Calculated properties

When an O atom (bonded to 3 In; 3.18 Å from the defect) at an O vacancy (charge 0; the missing O was bonded to 1 In, 1 Ga and 1 Zn; nearest metals Zn at 1.4 Å, Ga at 1.7 Å, In at 1.9 Å, Zn at 2.8 Å and Zn at 3.4 Å) in reduced-density amorphous InGaZnO4 (ρ = 5.53 g cm⁻³) is calculated with HSE06 on r2SCAN geometries (remark: such values missed their lab check; a learned potential made the glass), the ¹⁷O NMR quadrupolar coupling parameter C_Q is 4.26 MHz.